{"compound": "VNiP", "space_group": "P-62m", "system": "no spin", "method": "r2SCAN meta-GGA", "calculated energy band gap [eV]": 0.00}
{"compound": "rhombohedral K2Sn2O3", "method": "DD-r2SCANH with spin-orbit coupling", "calculated energy band gap [eV]": 2.28}